DFT results

1. delta′-niobium nitride(10-10) slab (space group P6_3/mmc, hexagonal), d_slab = 10.1 Å: r2SCAN workfunction 3.98 eV; vs measured: NbN (phase not stated): work function = 3.92 eV
2. Co2GeSi(1 0 0) slab (space group P2_1, monoclinic), d_slab = 8.9 Å: PET-OMat-S (machine-learned potential) surface energy 1.41 J/m2
3. Sr2ZrTiO6(1 0 0) slab (space group I4/m, tetragonal), d_slab = 11.4 Å: HSE06 calculated E_g^dir 4.531 eV
4. wurtzite zinc telluride(10-10) slab (space group P6_3mc, hexagonal), d_slab = 14.8 Å: PBE E_vac − E_VBM 4.88 eV; vs measured: ZnTe (phase not stated): ionisation energy = 5.76 eV (photothreshold)
5. Ta2AsP (space group Imm2, orthorhombic): PBE Hill shear modulus 106.2 GPa, VRH-averaged elastic modulus E 268.6 GPa
6. Al6Sb5P (space group Cm, monoclinic): PBE ρ_calc 3.901 g cm⁻³, avg. NN distance r_NN 2.567 angstrom, cell parameter a 7.473 angstrom, lattice parameter b 12.95 angstrom, length of lattice vector c 7.473 angstrom, β angle of the conventional unit cell 109.4 °
7. HfSn2S6 (space group C2/m, monoclinic), 2D sheet, 1-layer: PBE+D3(BJ) formation enthalpy -0.80 eV per atom
8. Ti2CuAl3 (space group Cm): SevenNet-0 (machine-learned potential) (remark: without LO-TO splitting) highest phonon wavenumber at q = 0 (without LO–TO splitting) 309 cm^-1
9. Rb2KAsCl3F3 (space group Fmm2): SCAN (remark: doubtful: it includes the strain energy of another functional's geometry) formation enthalpy -2.19 eV per atom
10. CaMgCr4O8 (space group F-43m, cubic): MACE-MPA-0 (machine-learned potential) (remark: not the ground state) incompressibility 147 GPa
11. GaAlNAs (space group Pmm2, orthorhombic), C_N, 25% C doping: r2SCAN+D4 average DOS within approximately ±0.4 eV of the Fermi level 0.164 states/eV per atom
12. bcc nickel: PBEsol total magnetic moment per atom 0.52 μ_B/atom; vs measured: Ni (bcc, Im-3m): saturation moment per atom = 0.52 μB (film under 3.5 nm thick on GaAs(001))
13. RbSO2F (space group P21/m), (001) surface, 6.8 Å film: PBE (remark: doubtful: it includes the strain energy of another functional's geometry) surface energy 0.18 J/m2
14. Cu8O2SeS (space group F-43m): PBEsol max. Γ phonon freq. (computed cell) 641.2 cm^-1, hole conductivity effective mass (directional harmonic mean) 0.381 m₀
15. Hf3ZrC4 (space group Cmmm, orthorhombic), V_Zr[0], pure-element reservoirs, 32-atom supercell: MACE-MPA-0 (machine-learned potential) formation energy 7.77 eV
16. NbWSe4 (space group Cm, monoclinic), 2D sheet, 1-layer: PET-OMAD-S (machine-learned potential) (remark: doubtful: it includes the strain energy of another functional's geometry) formation enthalpy -0.74 eV per atom